{"compound": "ScAsO₄", "space_group": "Cmmm", "method": "r2SCAN meta-GGA", "density ρ [g/cm³]": 4.82, "E_coh [eV/atom]": 5.36}
{"compound": "SnNa₂GeBr₆", "space_group": "R3", "method": "r2SCAN+rVV10", "density ρ [g/cm³]": 3.72, "energy relative to competing phases [meV/atom]": 30, "E_coh [eV/atom]": 2.98}
{"compound": "AlCoSi", "space_group": "Aea2", "method": "r2SCAN meta-GGA", "density ρ [g/cm³]": 4.81, "energy relative to competing phases [meV/atom]": 49, "E_coh [eV/atom]": 4.70, "electronic density of states at the Fermi level N(E_F) [per eV per atom]": 0.01}
{"compound": "InK₆P₂", "space_group": "I4/mcm", "method": "r2SCAN+rVV10", "density ρ [g/cm³]": 1.46, "energy relative to competing phases [meV/atom]": 124, "E_coh [eV/atom]": 1.95, "electronic density of states at the Fermi level N(E_F) [per eV per atom]": 0.39}
{"compound": "Sr2AlIrAsO3", "space_group": "P4/nmm", "method": "r2SCAN meta-GGA", "density ρ [g/cm³]": 7.14, "energy relative to competing phases [meV/atom]": 30, "E_coh [eV/atom]": 5.61, "electronic density of states at the Fermi level N(E_F) [per eV per atom]": 0.16}
{"compound": "OsRuRe₁₄", "space_group": "P6̄m2", "method": "r2SCAN meta-GGA", "density ρ [g/cm³]": 20.65, "energy relative to competing phases [meV/atom]": 1, "E_coh [eV/atom]": 7.53, "electronic density of states at the Fermi level N(E_F) [per eV per atom]": 0.76}
{"compound": "RhBaSiH", "space_group": "P4/nmm", "method": "r2SCAN meta-GGA", "density ρ [g/cm³]": 5.50, "energy relative to competing phases [meV/atom]": 37, "E_coh [eV/atom]": 4.42, "electronic density of states at the Fermi level N(E_F) [per eV per atom]": 0.25}
{"compound": "Ga₃Cu₆Co", "space_group": "P4/mmm", "method": "r2SCAN meta-GGA", "density ρ [g/cm³]": 8.90, "energy relative to competing phases [meV/atom]": 59, "E_coh [eV/atom]": 3.72, "electronic density of states at the Fermi level N(E_F) [per eV per atom]": 0.27}